{"compound": "Co1 Mg1 Zr1", "space_group": "Cmcm, no. 63", "method": "r²SCAN", "logarithmic volume derivative of the magnetic moment": 1.87, "bulk modulus (K) [GPa]": 67.2}
{"compound": "C4 Ca1 Cr4", "space_group": "I4/m, no. 87", "method": "r²SCAN", "logarithmic volume derivative of the magnetic moment": 2.64, "bulk modulus (K) [GPa]": 186}
{"compound": "Co1 Cu2 O2 S2 Sr2", "space_group": "I4/mmm, no. 139", "method": "r²SCAN", "logarithmic volume derivative of the magnetic moment": 0.09, "bulk modulus (K) [GPa]": 86.0}
{"compound": "Au1 Co1 N1 Ni2", "space_group": "P4/mmm, no. 123", "method": "r²SCAN", "logarithmic volume derivative of the magnetic moment": 0.71, "bulk modulus (K) [GPa]": 213}
{"compound": "Ba2 Ga1 Rh1", "space_group": "R3m, no. 160", "method": "r2SCAN+rVV10", "logarithmic volume derivative of the magnetic moment": -7.92, "bulk modulus (K) [GPa]": 17.4}
{"compound": "Ni1 Ru2 Sc6", "space_group": "Fmmm, no. 69", "method": "r²SCAN", "logarithmic volume derivative of the magnetic moment": -2.89, "bulk modulus (K) [GPa]": 72.7}
{"compound": "Al2 Co1 Cu1 Ir2 Ti2", "space_group": "P-4m2, no. 115", "method": "r²SCAN", "logarithmic volume derivative of the magnetic moment": 1.13, "bulk modulus (K) [GPa]": 200}
{"compound": "N1 Y2", "space_group": "P-3m1, no. 164", "method": "r2SCAN+rVV10", "logarithmic volume derivative of the magnetic moment": 0.43, "bulk modulus (K) [GPa]": 83.1}
{"compound": "Ca1 Cr1 Fe1 P2", "space_group": "I-4m2, no. 119", "method": "r²SCAN", "logarithmic volume derivative of the magnetic moment": 1.00, "bulk modulus (K) [GPa]": 54.1}
{"compound": "Ta5VW2", "space_group": "I4/mmm", "method": "r²SCAN", "logarithmic volume derivative of the magnetic moment": 3.61, "bulk modulus (K) [GPa]": 210}
{"compound": "La6YMg", "space_group": "P4/mmm", "method": "r²SCAN", "logarithmic volume derivative of the magnetic moment": 2.64, "bulk modulus (K) [GPa]": 25.2}
{"compound": "Al5 Cr1 Fe6", "space_group": "Cmmm, no. 65", "method": "r²SCAN", "logarithmic volume derivative of the magnetic moment": 1.80, "bulk modulus (K) [GPa]": 108}
{"compound": "Bi9 Ti8", "space_group": "P4/nmm, no. 129", "method": "r²SCAN", "logarithmic volume derivative of the magnetic moment": 5.24, "bulk modulus (K) [GPa]": 71.8}
{"compound": "CeCuSn", "space_group": "P63/mmc", "method": "r²SCAN", "logarithmic volume derivative of the magnetic moment": 0.13, "bulk modulus (K) [GPa]": 66.3}
{"compound": "Fe2 O9 Sn1 Sr3", "space_group": "P-3m1, no. 164", "method": "r2SCAN+U", "logarithmic volume derivative of the magnetic moment": 0.33, "bulk modulus (K) [GPa]": 158}
{"compound": "Cr1 Ga1 Mn1 V1", "space_group": "F-43m, no. 216", "method": "r²SCAN", "logarithmic volume derivative of the magnetic moment": 1.86, "bulk modulus (K) [GPa]": 129}
{"compound": "Co1 Ni4 O8", "space_group": "C2/m, no. 12", "method": "r2SCAN+U", "logarithmic volume derivative of the magnetic moment": 0.79, "bulk modulus (K) [GPa]": 121}
{"compound": "Br3 Fr1 Mn1", "space_group": "P63/mmc, no. 194", "method": "r2SCAN+U+rVV10", "logarithmic volume derivative of the magnetic moment": 0.05, "bulk modulus (K) [GPa]": 17.9}
{"compound": "Mn2TaS6", "space_group": "C2/m", "method": "r2SCAN+rVV10", "logarithmic volume derivative of the magnetic moment": 0.38, "bulk modulus (K) [GPa]": 29.4}
{"compound": "As2 Cr3 Fe3 Si1", "space_group": "P-62m, no. 189", "method": "r²SCAN", "logarithmic volume derivative of the magnetic moment": 1.18, "bulk modulus (K) [GPa]": 119}
{"compound": "Al1 Fe2", "space_group": "P-3m1, no. 164", "method": "r²SCAN", "logarithmic volume derivative of the magnetic moment": 0.66, "bulk modulus (K) [GPa]": 154}
{"compound": "La6MnSb2", "space_group": "P-62m", "method": "r2SCAN+rVV10", "logarithmic volume derivative of the magnetic moment": 1.05, "bulk modulus (K) [GPa]": 41.9}
{"compound": "Ti10CoSb5", "space_group": "I422", "method": "r²SCAN", "logarithmic volume derivative of the magnetic moment": 4.48, "bulk modulus (K) [GPa]": 124}
{"compound": "Pt1 Ru1 V2", "space_group": "C2/m, no. 12", "method": "r²SCAN", "logarithmic volume derivative of the magnetic moment": 15.9, "bulk modulus (K) [GPa]": 238}
{"compound": "Cu3Mn4ThO12", "space_group": "Im-3", "method": "r2SCAN+U", "logarithmic volume derivative of the magnetic moment": 0.66, "bulk modulus (K) [GPa]": 212}
{"compound": "Ba1 Cu1 O5 Ru1", "space_group": "P-1, no. 2", "method": "r²SCAN", "logarithmic volume derivative of the magnetic moment": 0.36, "bulk modulus (K) [GPa]": 64.5}
{"compound": "Ir3 Rh2 V3", "space_group": "Immm, no. 71", "method": "r²SCAN", "logarithmic volume derivative of the magnetic moment": 6.35, "bulk modulus (K) [GPa]": 283}
{"compound": "Ga1 Mn6 N2 Ni1", "space_group": "Fm-3m, no. 225", "method": "r²SCAN", "logarithmic volume derivative of the magnetic moment": 0.69, "bulk modulus (K) [GPa]": 134}
{"compound": "C2 K3 O6", "space_group": "Pnnm, no. 58", "method": "r²SCAN", "logarithmic volume derivative of the magnetic moment": 0.05, "bulk modulus (K) [GPa]": 26.4}
{"compound": "Ga3 Mn1 Sr1", "space_group": "Pm-3m, no. 221", "method": "r²SCAN", "logarithmic volume derivative of the magnetic moment": 1.66, "bulk modulus (K) [GPa]": 58.2}
{"compound": "Bi1 La8 Sb5", "space_group": "I-4, no. 82", "method": "r2SCAN+rVV10", "logarithmic volume derivative of the magnetic moment": 35.9, "bulk modulus (K) [GPa]": 53.6}
{"compound": "CoNiB", "space_group": "Fmmm", "method": "r²SCAN", "logarithmic volume derivative of the magnetic moment": 1.55, "bulk modulus (K) [GPa]": 262}